Os3AsP5 (space group Pmn21), (310) surface by r2SCAN+rVV10 -> surface energy 2.00 J/m^2